Compound & Symmetry & Functional & Intrinsic resistivity at 300 K [micro-ohm cm] \\
\hline
TaMoPd$_{2}$ & Cmmm & r²SCAN & 17.7 \\
BaPdSn2 & R-3m & r²SCAN & 23.7 \\